DFT results

Within HSE06, Mn3Rh intermetallic (Pm-3m, #221) (under biaxial strain of +2.25% in the (001) plane, other dimensions fixed) is found to have a computed band gap of 0.0 eV.
Within LDA, GeSbTe3 (R3m, #160) is found to have a minimum optical phonon frequency ω_min at the Γ point (imaginary modes negative) of 49.62 cm^-1.